Simulation summary

TiMoN (I41md), (110) surface, 4.4 Å film; PBEsol; work function 3.71 eV
InAuNiSn (C2/m), (010) surface, 6.2 Å film; r2SCAN; work function 4.47 eV
ScZrGe (P4/nmm), (001) surface, 22.5 Å film; rev-vdW-DF2; work function 3.37 eV
(110)-oriented Ta5W surface (P4/mmm, #123), 4.6-Å-thick slab; HISS; work function 4.83 eV